First-principles data

Q: What does ωB97X-V give for the product complex of the gas-phase ligand exchange Ru(acac)2(CO)2 + BH3 → RuH(acac)(CO)2 + BH2OC(CH3)(CHC(CH3)(O)) (singlet; acac: acetylacetonate)?
A: The r_Ru–H (extra reactant–reactant bond) is 1.93 Å, the Mayer bond order of the extra ruthenium–hydrogen bond connecting the two reactant fragments is 0.18 and the Σq_Hirshfeld (atoms of reactant 1) is 0.16 e.